First-principles data

Within r²SCAN, a neutral S vacancy in NaCa3SiS3 (space group P-42m) is found to have a M<sub>tot</sub>(with vacancy) − M<sub>tot</sub>(pristine) of 0.00 μ_B. Within r2SCANh, a neutral vacant selenium site (Va<sub>Se</sub>) in Li<sub>3</sub>NbMo<sub>2</sub>Se<sub>4</sub> (space group P-1) is found to have a M<sub>tot</sub>(with vacancy) − M<sub>tot</sub>(pristine) of 0.00 μ_B. A neutral vacant hafnium site (Va<sub>Hf</sub>) in ScHf<sub>3</sub>Pt<sub>4</sub>Sn<sub>4</sub> (space group P-43m) was studied in r²SCAN, where its M<sub>tot</sub>(with vacancy) − M<sub>tot</sub>(pristine) equals 0.00 μ_B. Within r2SCAN+U, a neutral O vacancy in La2NiIrO6 (space group P21/c) is found to have a M<sub>tot</sub>(with vacancy) − M<sub>tot</sub>(pristine) of 0.00 μ_B.